BEu2IN2 (P21/m) by r2SCAN -> electron mass (along b) 0.38 m_e, electron mass (at 6° from [101]) 0.44 m_e, electron mass (at 8° from [10−1]) 0.68 m_e
C20H20N6O8Zn (P-1) by r2SCAN+rVV10 -> nearest neighbours (O–H) 0.98 Å, nearest neighbours (C–H) 1.08 Å, nearest neighbours (C–O) 1.26 Å, nearest neighbours (C–N) 1.33 Å, nearest neighbours (C–C) 1.38 Å, nearest neighbours (Zn–O) 2.09 Å